a-InGaZnO4 (cooling rate 3 K/ps), O atom (neighbours Ga at 1.86 Å (which has 4 O), Zn at 1.98 Å (5 O), Ga at 2.09 Å (6 O), In at 2.39 Å (3 O); 3.49 Å from the defect) at an O vacancy (charge 0; the missing O was bonded to 1 In, 1 Ga and 2 Zn; nearest metals In at 1.5 Å, Ga at 1.8 Å, Zn at 2.2 Å, Zn at 2.7 Å and Ga at 3.5 Å) by DFT (r2SCAN) (remark: not checked against measurements; a learned potential made the glass; includes a lasting rearrangement of the glass; with the core hole its sign may differ) => O 1s XPS binding energy shift (initial-state approximation) referenced to the mean of all O sites in the defect-free film 0.25 eV, change in the atom's initial-state O 1s binding energy on introducing the defect 0.48 eV